Crystal	Space group	Method	Result
Li2CuP	P63/mmc	DFT-r2SCAN	second-order elastic constant C11 180 GPa; second-order elastic constant C12 47.8 GPa; second-order elastic constant C13 15.6 GPa; second-order elastic constant C33 98.1 GPa; second-order elastic constant C44 34.8 GPa
Cu6Zn3Sn3Se4S8	Cm	DFT-r2SCAN	second-order elastic constant C11 128 GPa; second-order elastic constant C12 35.2 GPa; second-order elastic constant C13 59.6 GPa; second-order elastic constant C22 118 GPa; second-order elastic constant C23 60.0 GPa; second-order elastic constant C33 97.9 GPa